Simulation summary

| Compound | Space group | System | Method | Density of states within about 0.4 eV of the Fermi level [states/eV per atom] |
|---|---|---|---|---|
| Ta3C2S | P63/mmc | on the lattice of Ta3B2S | PBEsol | 0.450 |
| Ta2ZrN3 | P63/mmc | constrained to the Ta2NbN3 lattice | PBEsol | 0.333 |